Simulation summary

We ran PBEsol+SOC on FeRh4AgGa2 (space group P4/mmm) and found that its magnetic moment per atom is 0.57 μB/atom.